intermetallic Pd2AuIn2 (Cmc21, #36) / DFT-r2SCAN / bulk modulus 120 GPa
intermetallic Ti3Co2 (P4/mmm, #123) / DFT-r2SCAN / bulk modulus 145 GPa